First-principles data

compound, system, functional, remark, quadrupole interaction constant C_Q of the ⁷¹Ga nucleus [MHz]
amorphous Ga₂O₃, "Ga atom (bonded to 5 O; 3.10 Å from the defect) at interstitial H (charge -1; as a hydroxyl; nearest metals Ga at 2.3 Å, Ga at 2.5 Å, Ga at 2.7 Å, Ga at 2.8 Å and Ga at 3.0 Å)", LAK on r2SCAN geometries, such values missed their lab check; a learned potential made the glass; metals trap two of the electrons; includes a lasting rearrangement of the glass, -12.0
amorphous Ga-Zn oxide (Ga:Zn = 5:1), "Ga atom (bonded to 4 O at 1.80 to 1.89 Å) (the 3rd highest in coupling of 3 such), defect-free, quenched sample 5", HSE06 on r2SCAN geometries, such values missed their lab check; a learned potential made the glass, -32.5